Computed values

Compound, Symmetry, Case, Theory, Result
LaMn₄Zn₈, No. 139, -, DFT-PBEsol, density 7.482 g/cm³; mean distance to the nearest neighbour 2.610 Å; lattice constant a 8.847 Å; lattice constant c 5.000 Å; mean distance from the Zn site to its first shell of neighbours 2.778 Å
Hf₂NbN₃, No. 71, keeping the Ti₂NbN₃ lattice, vdW-DF-cx, density of states within about 0.2 eV of the Fermi level 0.281 states/eV per atom
ordered CuSe₀.₂₅Te₀.₇₅, No. 187, -, DFT-r2SCAN, density of states within about 0.2 eV of the Fermi level 0.401 states/eV per atom
Hf2CN, P4/mmm, -0.8% biaxial strain in the (001) plane, DFT-PBEsol, "density of states within about 0.2 eV of the Fermi level 0.215 states/eV per atom; mean Fermi velocity 9.088 10⁵ m/s; energy relative to the unstrained cell 3.306 meV/atom; mean in-plane stress, positive in tension -5.641 GPa"